First-principles data

crystal  case  functional  remark  vertical ionisation energy (VIE) [eV]  adiabatic electron affinity [eV]  anion vertical electron detachment energy (VEDE) [eV]
gaseous Ni(CNMe)  name: (methyl isocyanide)nickel  PBE0-D3(BJ)//ωB97X-D3(BJ)  not checked against measurements; the double hybrid and the other functionals disagree  6.06  0.28  0.60